Simulation summary

When CoPt6In [P4/mmm] (+0.5% biaxial strain in the (001) plane) is calculated with r²SCAN (remark: not the ground state), the density of states within about 0.2 eV of the Fermi level is 0.777 states/eV per atom, the spin polarisation near the Fermi level is 5.10 %, the largest spin moment on one atom is 2.357 μB, the energy relative to the unstrained cell is 0.577 meV/atom and the mean in-plane stress, positive in tension is 1.232 GPa.
When a freestanding sheet of Hg6TeS3Se2 (under an in-plane biaxial strain of +1.6%) is calculated with LDA, the electron effective mass is 0.22 m_e.